Calculated properties

## cubic TmBa26O26N (No. 225)
DFT-PBEsol results
mass density: 6.29 g/cm3
energy above the lowest-energy combination of other phases: 22 meV/atom

## monoclinic TiSi8N12 (No. 11)
DFT-r2SCAN results
mass density: 3.24 g/cm3
energy above the lowest-energy combination of other phases: 45 meV/atom
cohesion energy: 6.02 eV atom⁻¹

## tetragonal Co4Nd4NaKSi4 (No. 99)
r2SCAN+rVV10 results
mass density: 4.95 g/cm3
energy above the lowest-energy combination of other phases: 33 meV/atom
total density of states (TDOS) at EF: 0.29 per eV per atom

## tetragonal Y2LiI3 (No. 139)
r2SCAN+rVV10 results
mass density: 5.02 g/cm3
energy above the lowest-energy combination of other phases: 71 meV/atom
cohesion energy: 3.58 eV atom⁻¹

## Na3Zr12C8O8 (R-3m)
DFT-PBEsol results
mass density: 5.73 g/cm3
energy above the lowest-energy combination of other phases: 25 meV/atom
total density of states (TDOS) at EF: 0.12 per eV per atom

## orthorhombic aluminum orthoarsenate (AlAsO4) (No. 65)
DFT-r2SCAN results
mass density: 5.13 g/cm3
energy above the lowest-energy combination of other phases: 11 meV/atom
cohesion energy: 5.14 eV atom⁻¹
measured: AlAsO4 (trigonal, P3121): density = 3.359 g/cm³

## monoclinic ordered GeSe0.2S0.8 (No. 8)
DFT-r2SCAN results
mass density: 3.55 g/cm3
cohesion energy: 3.57 eV atom⁻¹

## monoclinic Ti6NaO12 (No. 12)
DFT-r2SCAN results
mass density: 3.66 g/cm3
energy above the lowest-energy combination of other phases: 7 meV/atom
cohesion energy: 6.55 eV atom⁻¹
total density of states (TDOS) at EF: 0.35 per eV per atom

## W8TcSi (P4mm)
DFT-r2SCAN results
mass density: 17.27 g/cm3
energy above the lowest-energy combination of other phases: 77 meV/atom
cohesion energy: 7.49 eV atom⁻¹
total density of states (TDOS) at EF: 0.41 per eV per atom

## cubic Re6Pb4O19 (No. 197)
DFT-r2SCAN results
mass density: 9.43 g/cm3
energy above the lowest-energy combination of other phases: -12 meV/atom
cohesion energy: 5.38 eV atom⁻¹
total density of states (TDOS) at EF: 0.31 per eV per atom

## orthorhombic Hf2Sc20Ba4Cs2Ge6N17 (No. 71)
DFT-r2SCAN results
mass density: 5.02 g/cm3
energy above the lowest-energy combination of other phases: 110 meV/atom
cohesion energy: 5.66 eV atom⁻¹
total density of states (TDOS) at EF: 0.22 per eV per atom

## rhombohedral Be3AsN (No. 161)
DFT-r2SCAN results
mass density: 4.04 g/cm3
energy above the lowest-energy combination of other phases: 430 meV/atom
cohesion energy: 4.08 eV atom⁻¹

## orthorhombic tetrapotassium divanadate (K4V2O7) (No. 19)
DFT-r2SCAN results
mass density: 2.54 g/cm3
energy above the lowest-energy combination of other phases: -12 meV/atom
cohesion energy: 4.98 eV atom⁻¹

## monoclinic Sn2Pd3Ge (No. 14)
DFT-r2SCAN results
mass density: 9.46 g/cm3
energy above the lowest-energy combination of other phases: 25 meV/atom
cohesion energy: 4.23 eV atom⁻¹
total density of states (TDOS) at EF: 0.25 per eV per atom

## orthorhombic Y2Sr2O5 (No. 63)
DFT-r2SCAN results
mass density: 5.16 g/cm3
energy above the lowest-energy combination of other phases: 42 meV/atom
cohesion energy: 6.32 eV atom⁻¹

## monoclinic Ir2Fe3 (No. 12)
DFT-r2SCAN results
mass density: 14.09 g/cm3
energy above the lowest-energy combination of other phases: 99 meV/atom
cohesion energy: 5.74 eV atom⁻¹
total density of states (TDOS) at EF: 0.61 per eV per atom

## Mn3CoN (Pm-3m)
DFT-r2SCAN results
mass density: 6.55 g/cm3
energy above the lowest-energy combination of other phases: 103 meV/atom
cohesion energy: 4.14 eV atom⁻¹
total density of states (TDOS) at EF: 0.41 per eV per atom

## rhombohedral Sn2Th2Sr3As6 (No. 166)
r2SCAN+rVV10 results
mass density: 6.31 g/cm3
energy above the lowest-energy combination of other phases: 1 meV/atom
cohesion energy: 4.61 eV atom⁻¹

## cubic InTaRu2 (No. 225)
r2SCAN+rVV10 results
mass density: 13.16 g/cm3
energy above the lowest-energy combination of other phases: -100 meV/atom
cohesion energy: 6.53 eV atom⁻¹

## tetragonal WTi2 (No. 139)
DFT-r2SCAN results
mass density: 9.30 g/cm3
energy above the lowest-energy combination of other phases: 97 meV/atom
cohesion energy: 5.72 eV atom⁻¹
total density of states (TDOS) at EF: 1.15 per eV per atom

## tetragonal AlPd4Sr (No. 123)
DFT-r2SCAN results
mass density: 8.73 g/cm3
energy above the lowest-energy combination of other phases: 105 meV/atom
cohesion energy: 4.27 eV atom⁻¹
total density of states (TDOS) at EF: 0.36 per eV per atom

## tetragonal Ac3Ba2AsS4 (No. 139)
DFT-r2SCAN results
mass density: 6.20 g/cm3
cohesion energy: 5.19 eV atom⁻¹
total density of states (TDOS) at EF: 0.315 per eV per atom

## rhombohedral InBiSe3 (No. 160)
r2SCAN+rVV10 results
mass density: 6.85 g/cm3
cohesion energy: 3.21 eV atom⁻¹

## trigonal V17S32 (No. 164)
DFT-r2SCAN results
mass density: 3.55 g/cm3
energy above the lowest-energy combination of other phases: 28 meV/atom
cohesion energy: 4.61 eV atom⁻¹

## orthorhombic SnLa31O32Se8S16 (No. 25)
DFT-r2SCAN results
mass density: 5.60 g/cm3
energy above the lowest-energy combination of other phases: 26 meV/atom

## tetragonal Ir2KB2 (No. 139)
DFT-r2SCAN results
mass density: 8.12 g/cm3
energy above the lowest-energy combination of other phases: -64 meV/atom
cohesion energy: 5.83 eV atom⁻¹
total density of states (TDOS) at EF: 0.24 per eV per atom

## tetragonal La2Si (No. 140)
DFT-r2SCAN results
mass density: 5.51 g/cm3
energy above the lowest-energy combination of other phases: 75 meV/atom
cohesion energy: 4.70 eV atom⁻¹
total density of states (TDOS) at EF: 0.47 per eV per atom

## cubic Mo6N7 (No. 225)
DFT-r2SCAN results
mass density: 7.92 g/cm3
energy above the lowest-energy combination of other phases: 137 meV/atom
cohesion energy: 5.63 eV atom⁻¹
total density of states (TDOS) at EF: 0.16 per eV per atom

## monoclinic InCsTe2 (No. 15)
r2SCAN+rVV10 results
mass density: 4.87 g/cm3
energy above the lowest-energy combination of other phases: -66 meV/atom
cohesion energy: 3.02 eV atom⁻¹

## rhombohedral MgLaSiPS6 (No. 146)
DFT-r2SCAN results
mass density: 2.80 g/cm3
energy above the lowest-energy combination of other phases: 122 meV/atom
cohesion energy: 4.34 eV atom⁻¹

## ScZrFeAl3 (R3m)
DFT-r2SCAN results
mass density: 4.43 g/cm3
energy above the lowest-energy combination of other phases: 18 meV/atom
cohesion energy: 4.67 eV atom⁻¹
total density of states (TDOS) at EF: 0.60 per eV per atom

## monoclinic AuGe6P6 (No. 12)
DFT-r2SCAN results
mass density: 4.71 g/cm3
energy above the lowest-energy combination of other phases: 80 meV/atom
cohesion energy: 3.59 eV atom⁻¹
total density of states (TDOS) at EF: 0.28 per eV per atom